Q: What does PBEsol give for molybdenum diarsenide [C2/m] (ε_[001] = +1.5%, uniaxial)?
A: The density of states within about 0.2 eV of the Fermi level is 0.330 states/eV per atom, the energy relative to the unstrained cell is 2.478 meV/atom and the uniaxial stress, positive in tension is 3.283 GPa.

Task: estimate the MS0 result for HfNb [Fd3̄m].
Answer: density of states within about 0.2 eV of the Fermi level 1.549 states/eV per atom and mean Fermi velocity 4.457 10⁵ m/s

Task: estimate the r²SCAN result for Ga₄AlAsBi₄ [R3m] (cell parameters taken from Ga₄AlAsSb₄).
Answer: density of states within about 0.2 eV of the Fermi level 0.049 states/eV per atom

Task: estimate the r²SCAN+rVV10 result for gamma-MoC [P-6m2] (+2% biaxial strain in the (0001) plane).
Answer: density of states within about 0.2 eV of the Fermi level 0.209 states/eV per atom, mean Fermi velocity 5.686 10⁵ m/s, energy relative to the unstrained cell 19.60 meV/atom and mean in-plane stress, positive in tension 14.78 GPa

Task: estimate the r²SCAN result for HfZrSn [I4mm].
Answer: density of states within about 0.2 eV of the Fermi level 0.489 states/eV per atom, mean Fermi velocity 3.214 10⁵ m/s, Drude plasma energy (mean over directions) 2.621 eV, Drude plasma energy (in the basal plane) 2.206 eV, Drude plasma energy (along c) 3.296 eV and resistivity times mean free path, ρλ (mean over directions) 30.59 10⁻¹⁶ Ω m²

Q: What does PBEsol give for NbV₂In₃ [C2/m]?
A: The density of states within about 0.2 eV of the Fermi level is 0.844 states/eV per atom, the shear modulus (Hill average) is 52.56 GPa, the Young's modulus (Hill average) is 139.7 GPa, the Poisson's ratio (Hill average) is 0.329, the longitudinal speed of sound in a polycrystal is 4.919 km/s and the transverse speed of sound in a polycrystal is 2.484 km/s.

Task: estimate the optB86b-vdW result for Ni2Ga2Al [P-3m1] (-1% biaxial strain in the (0001) plane).
Answer: density of states within about 0.2 eV of the Fermi level 0.267 states/eV per atom, energy relative to the unstrained cell 2.848 meV/atom and mean in-plane stress, positive in tension -3.110 GPa

Q: What does TPSS give for Sr₂PtPd [Fm3̄m]?
A: The density of states within about 0.2 eV of the Fermi level is 0.163 states/eV per atom.

Q: What does HSE06 give for Hf₂CuNi [Amm2]?
A: The density of states within about 0.2 eV of the Fermi level is 0.655 states/eV per atom and the mean Fermi velocity is 2.807 10⁵ m/s.

Task: estimate the SCAN result for Ge₃C [R3m] (ε_[112̄0] = -0.75%, uniaxial).
Answer: density of states within about 0.2 eV of the Fermi level 0.122 states/eV per atom

Q: What does LDA (VWN) give for ZrZnAl₂ [P4/mmm] (at 1.5 GPa)?
A: The density of states within about 0.2 eV of the Fermi level is 0.244 states/eV per atom and the mean Fermi velocity is 8.322 10⁵ m/s.

Task: estimate the SCAN result for BaAl [Pm-3m] (on the lattice of BaMg).
Answer: density of states within about 0.2 eV of the Fermi level 0.848 states/eV per atom and mean Fermi velocity 5.133 10⁵ m/s

Q: What does PBEsol give for ScTiN [P3m1]?
A: The density of states within about 0.2 eV of the Fermi level is 0.742 states/eV per atom, the mean Fermi velocity is 2.286 10⁵ m/s, the Drude plasma energy (mean over directions) is 2.970 eV, the Drude plasma energy (in the basal plane) is 3.264 eV, the Drude plasma energy (along c) is 2.270 eV and the resistivity times mean free path, ρλ (mean over directions) is 16.89 10⁻¹⁶ Ω m².

Task: estimate the PBEsol result for HfNbO₄ [I4̄m2] (at 4 GPa).
Answer: density of states within about 0.2 eV of the Fermi level 0.745 states/eV per atom, Drude plasma energy (mean over directions) 2.282 eV, Drude plasma energy (in the basal plane) 2.707 eV, Drude plasma energy (along c) 0.984 eV, resistivity times mean free path, ρλ (mean over directions) 17.07 10⁻¹⁶ Ω m² and resistivity times mean free path, ρλ (in the basal plane) 12.47 10⁻¹⁶ Ω m²

Task: estimate the PBEsol result for PtAu₂Zn [P4mm].
Answer: density of states within about 0.2 eV of the Fermi level 0.293 states/eV per atom, mean Fermi velocity 9.905 10⁵ m/s, shear modulus (Hill average) 39.77 GPa, Young's modulus (Hill average) 111.2 GPa, elastic constant C11 254.6 GPa and elastic constant C12 132.4 GPa

Task: estimate the MS0 result for CdSnSTe [Pmm2] (cell parameters taken from CdHgSTe).
Answer: density of states within about 0.2 eV of the Fermi level 0.111 states/eV per atom